Simulation summary

Formula; Space group; System; Functional; Workfunction [eV]
Rh2CeGe2; I4/mmm; (100) slab, slab thickness = 4.1 Å; LDA+SOC; 4.24
IrFe5; P4/mmm; (101) slab, slab thickness = 8.0 Å; optB88-vdW; 3.92
NiRh2Mg; I-4m2; (100) slab, slab thickness = 7.5 Å; LDA; 4.69
L12 Pd3Fe; -; (311) slab, slab thickness = 5.8 Å; AM05; 4.40